DFT results

* Rh-Al compound Rh2Al5 (space group P6_3/mmc), Cd_Al defect (next to 6 Al and 6 Rh), site fraction 1/20: optB88-vdW (remark: doubtful: it includes the strain energy of another functional's geometry) substitution energy 1.68 eV